Simulation summary

[r2SCAN+rVV10] phenol adsorbed on bare Mo(110), undissociated, 0.89 molecules/nm² (remark: this method missed its lab check): E_ads (negative for stable adsorption) = -3.00 eV
[r2SCAN+rVV10] HNEtMe adsorbed on Si(100)-(2×1), with one H on each dimer atom, undissociated, 0.85 molecules/nm² (remark: not checked against measurements): E_ads (negative for stable adsorption) = -0.32 eV
[HSE06-D3//r2SCAN+rVV10] SiH4 adsorbed on fluorinated hexagonal La2O3(0001), with 15.0 F per nm², undissociated, 0.83 molecules/nm² (remark: not checked against measurements; one of several forms of this termination; the surface is metastable, as it has a lower form): E_ads (negative for stable adsorption) = -0.39 eV
[RPBE-D3//r2SCAN+rVV10] Si2H6 adsorbed on clean Ge(100)-(2×2), primitive cell, buckled dimers, undissociated, 0.78 molecules/nm² (remark: the same calculation in r2SCAN+rVV10 missed its lab check; at best metastable, as a reacted form is lower in r2SCAN+rVV10): E_ads (negative for stable adsorption) = -0.35 eV